Calculations on RbAu4Al6 (P-6m2) with vdW-DF (remark: doubtful: it includes the strain energy of another functional's geometry) yield a ΔE<sub>f</sub> of -0.4 eV/atom.

With DFT (PBEsol), we obtain for hexagonal Ni<sub>4</sub>SiGe (P-6m2) a ΔE<sub>f</sub> of -0.4 eV/atom.

Calculations on rhombohedral Li<sub>2</sub>TaVO<sub>6</sub> (R3) with RPBE (remark: doubtful: it includes the strain energy of another functional's geometry) yield a ΔE<sub>f</sub> of -2.3 eV/atom.

Calculations on AgInClBr (Amm2) with optB88-vdW yield a ΔE<sub>f</sub> of -0.7 eV/atom.

Calculations on tetragonal WN (I4/mmm) with SevenNet-l3i5 (machine-learned potential) (remark: doubtful: it includes the strain energy of another functional's geometry) yield a ΔE<sub>f</sub> of 0.0 eV/atom. When WN (δ, WC-type, P-6m2) is measured, the formation enthalpy is -24.5 kJ/mol, or -0.127 eV/atom (298 K).

With DFT-LDA, we obtain for MgHgSe2 (R3m) a ΔE<sub>f</sub> of -0.7 eV/atom.

With revPBE, we obtain for trigonal Hf<sub>2</sub>TaC<sub>3</sub> (P-3m1) (remark: doubtful: it includes the strain energy of another functional's geometry) a ΔE<sub>f</sub> of -0.9 eV/atom.

With PBE+U, we obtain for Tl14Fe2O9 (P3) a ΔE<sub>f</sub> of -0.8 eV/atom.

With DFT-LDA, we obtain for cubic NiGeAs (F-43m) a ΔE<sub>f</sub> of -0.2 eV/atom.

With DFT (PBE), we obtain for Mo2Ni3Si (P63/mmc) a ΔE<sub>f</sub> of -0.3 eV/atom.

Calculations on monoclinic TiNbGe<sub>2</sub>Si<sub>2</sub> (C2) with DFT (PBE) yield a ΔE<sub>f</sub> of -0.4 eV/atom.

Calculations on trigonal YLuO<sub>3</sub> (P3m1) with MS2 (remark: doubtful: it includes the strain energy of another functional's geometry) yield a ΔE<sub>f</sub> of -3.6 eV/atom.

Calculations on Li3GaAs2Mo2O14 (P-1) with DFT-LDA (remark: doubtful: it includes the strain energy of another functional's geometry) yield a ΔE<sub>f</sub> of -2.1 eV/atom.

Calculations on tetragonal Pd<sub>3</sub>Y<sub>2</sub>AlI<sub>2</sub> (I-4m2) with MACE-MPA-0 (machine-learned potential) (remark: doubtful: it includes the strain energy of another functional's geometry) yield a ΔE<sub>f</sub> of -0.9 eV/atom.

Calculations on Zr3TiSe8 (I-42m) with DFT (PBEsol) yield a ΔE<sub>f</sub> of -1.0 eV/atom.

Calculations on Mn2AuZn (P4/mmm) with SevenNet-l3i5 (machine-learned potential) (remark: doubtful: it relaxed to a cell whose proportions differ from the given one's by over 8%) yield a ΔE<sub>f</sub> of 0.0 eV/atom.